Calculations on CaYb(CN2)Cl2 (space group Cm) with r²SCAN yield a 2p orbital population per N atom (occupied states) of 4.0, a mean energy of the filled nitrogen 2p states measured from the valence band edge of -6.58 eV, a 3p orbital population per Cl atom (occupied states) of 5.6 and a mean energy of the filled chlorine 3p states measured from the valence band edge of -6.27 eV.

With r²SCAN, we obtain for Pu2ScNa3S6 (space group C2/m, monoclinic) a 3d orbital population per Sc atom (occupied states) of 1.5, a 6d orbital population per Pu atom (occupied states) of 2.0, a 5f orbital population per Pu atom (occupied states) of 5.3, a mean energy of the filled plutonium 5f states measured from the valence band edge of -0.61 eV, a 3p orbital population per S atom (occupied states) of 4.8 and a mean energy of the filled sulfur 3p states measured from the valence band edge of -2.91 eV.